Simulation summary

| Formula | System | Theory | Remark | Infrared intensity (per cell, field normal to the surface) [km/mol] |
|---|---|---|---|---|
| α-cristobalite SiO2(101) with 4.9 single silanols per nm² | band of the scissor of CH2 bonded to C and N (mixed with the antisymmetric deformation of CH3 bonded to C; 5 modes per cell) at the reacting site after the step O-H* + Hf(NEt2)4 → O-Hf(NEt2)3* + HNEt2, 1.6 nm² cell | rev-vdW-DF2 | not checked against measurements; the product may have lower forms | 3.6 |
| hydrogen-terminated silicon (100)-(2×1) with one hydrogen atom at each end of every dimer | band of the skeletal bend at C bonded to three C and Hf (mixed with the skeletal bend at CH bonded to two C and Hf; the higher in wavenumber of 2 such; 2 modes per cell) at the reacting site after the step Si-H* + Hf(MeCp)2Me(OMe) → Si-Hf(MeCp)2(OMe)* + CH4, simulation cell of 1.2 nm² | r²SCAN+rVV10 | not checked against measurements; the product may have lower forms | 0.1 |
| bare Ru(0001) | band of the symmetric Ru-C stretch of CH3 bonded to three Ru (2 modes per cell) at the reacting site before the step AlMe2* → AlMe* + Me* (earlier: AlMe3 monomer dissociates at its bond to Me), 1.0 nm² cell | rev-vdW-DF2 | not checked against measurements; one Me had left the Al atom beforehand, which the equation doesn't show; other bonds also changed, which the equation doesn't show | 0.5 |
| amorphous HfO2 with a surface OH density of 6.7 nm⁻² | band of the antisymmetric Hf-O stretch of OH bonded to two Hf (mixed with the bend of OH bonded to two Hf; symmetric Hf-O stretch of OH bonded to two Hf; 2 modes per cell) at the reacting site after the step O-H* + O-HfCl3* → (O)2HfCl2* + HCl (earlier: HfCl4 binds at O-H and loses Cl as HCl), simulation cell of 1.2 nm² | rev-vdW-DF2 | not checked against measurements; one small patch, and a learned potential made the glass; the product may have lower forms; less sure, as it couples to atoms that were held | 13 |